First-principles data

PET-OMAD-S+D3(BJ) (machine-learned potential) run on C7H3IN4 (P21), 1.5 GPa finished: lowest optical-branch frequency at the BZ center (negative for an imaginary mode) = -88.59 1/cm
PET-OMat-S (machine-learned potential) run on Pb2BiInS5 (Cmc21) (remark: doubtful: it relaxed to a cell whose proportions differ from the given one's by over 8%) finished: lowest optical-branch frequency at the BZ center (negative for an imaginary mode) = 14.55 1/cm
HSE06 run on Ca2TaPt4Si3 (P-4m2) finished: lowest optical-branch frequency at the BZ center (negative for an imaginary mode) = 62.11 1/cm
HSE06+D3(BJ) run on C6H15N3O7 (P21), at 1.5 GPa finished: lowest optical-branch frequency at the BZ center (negative for an imaginary mode) = 43.30 1/cm
PET-OMat-S (machine-learned potential) run on Ba2CoPtN (P4/mmm) (remark: not the ground state) finished: lowest optical-branch frequency at the BZ center (negative for an imaginary mode) = 47.19 1/cm
PBEsol run on RhPt5 (Cmmm) finished: lowest optical-branch frequency at the BZ center (negative for an imaginary mode) = 106.6 1/cm
SevenNet-l3i5 (machine-learned potential) run on SrInGaO4 (Imma) finished: lowest optical-branch frequency at the BZ center (negative for an imaginary mode) = 100.2 1/cm
PET-OMat-S (machine-learned potential) run on UHg2 (P6/mmm) finished: lowest optical-branch frequency at the BZ center (negative for an imaginary mode) = 44.93 1/cm
MACE-MPA-0 (machine-learned potential) run on cubic perovskite CsPbCl3, biaxially strained by -1% in the (001) plane finished: lowest optical-branch frequency at the BZ center (negative for an imaginary mode) = 19.70 1/cm
PET-OMat-S (machine-learned potential) run on Ta3Nb4Ir6 (R-3m) finished: lowest optical-branch frequency at the BZ center (negative for an imaginary mode) = 39.20 1/cm
MACE-MPA-0 (machine-learned potential) run on Lu5TiZn6 (Immm) finished: lowest optical-branch frequency at the BZ center (negative for an imaginary mode) = 39.18 1/cm
MACE-MPA-0 (machine-learned potential) run on Pt2AlSi (P21/m) finished: lowest optical-branch frequency at the BZ center (negative for an imaginary mode) = 60.85 1/cm
PET-OMat-S (machine-learned potential) run on NbRh4Al (F-43m) finished: lowest optical-branch frequency at the BZ center (negative for an imaginary mode) = -136.3 1/cm
SevenNet-0 (machine-learned potential) run on Na2Zn3Cd5P2As4 (Fmm2) finished: lowest optical-branch frequency at the BZ center (negative for an imaginary mode) = -69.12 1/cm
PBEsol run on Zr2PtNiGe2 (R3m) finished: lowest optical-branch frequency at the BZ center (negative for an imaginary mode) = 102.3 1/cm
MACE-MPA-0 (machine-learned potential) run on MgIr2O6 (P-421m) finished: lowest optical-branch frequency at the BZ center (negative for an imaginary mode) = 93.94 1/cm